DFT results

## Pt3Se4Te2 (C2/m, #12)
MACE-MPA-0 (machine-learned potential) results
formation energy from the elements: -0.4 eV/atom

## Ga2AlPAs2 (Imm2, #44)
PET-MAD-S 1.6 (machine-learned potential) results
Debye temperature from elastic constants: 368.1 K

## millerite (nickel(II) sulfide) (R3m, #160), (11-20) face, 18.8 Å thick film
optB86b-vdW results
WF: 5.4 eV

## c-boron arsenide, point defect Sn_{As}, 1-in-27 replacement
r²SCAN results
substitution energy: 2.5 eV